1. BaSi₆ in Cmcm, gallium-for-silicon substitution (site 2 of 3), 1/36 substitution: HSE06 energy of substitution -0.50 eV
2. MoNb₄Ge₃ in C2/c, neutral antisite germanium on the molybdenum sublattice, 32-site supercell: HSE12s DOS near EF (about ±0.4 eV) 0.451 states/eV per atom
3. Sc₆Mg₂O (111) in Fm3̄m, 10.4 Å slab: r2SCAN DOS near EF (about ±0.2 eV) 0.987 states/eV per atom
4. Ni₅Fe₂ (112̄0) in R3̄m, 4.9 Å slab: r2SCAN DOS near EF (about ±0.2 eV) 0.944 states/eV per atom, spin polarization around the Fermi energy -65.26 %, max. atomic spin moment ms 3.285 μB
5. Ag₄PdCa₅ (101) in P4/mmm, 14.1 Å slab: r2SCAN workfunction 3.20 eV
6. Cu2MnSiSe4 in I-42m, neutral Cu vacancy, 32-atom cell, from the pure elements: r2SCAN E_f 0.32 eV
7. RuB in P6̄m2: HSE06 (remark: doubtful: it includes the strain energy of another functional's geometry) E_form -0.46 eV/atom
8. Nb2IrSi2 in C2/m: optB88-vdW DOS near EF (about ±0.4 eV) 0.490 states/eV per atom
9. CuNaClI in P3m1, neutral interstitial sodium, 36-site supercell: PBEsol displacement d_max of the most displaced host atom 2.350 Å
10. Ti2W3, (0001) film, about 9 Å thick ({111} on the underlying cubic axes): PBEsol workfunction 3.55 eV
11. RhRu₂ in P3̄m1, neutral antisite ruthenium on the rhodium sublattice, 54-site supercell: r2SCAN DOS near EF (about ±0.4 eV) 0.973 states/eV per atom
12. Al₃Ga₇ in C2/m: HSE06 DOS near EF (about ±0.2 eV) 0.327 states/eV per atom
13. KCsC₂ (010) in Pnma, 14.6 Å slab: HSE06 CBM depth below vacuum 0.70 eV
14. Cu₈Pd (100) in I4/mmm, 3.8 Å slab: r2SCAN DOS near EF (about ±0.2 eV) 0.326 states/eV per atom
15. CrSc₆Te₂ in P6̄2m, sulfur-for-tellurium substitution, 1/6 substitution: LDA (remark: doubtful: it includes the strain energy of another functional's geometry) energy of substitution -0.75 eV
16. Sn₂CdPb₃Te₆ in Pm, neutral tin vacancy (site 1 of 2), 24-site supercell: optB88-vdW DOS near EF (about ±0.4 eV) 0.315 states/eV per atom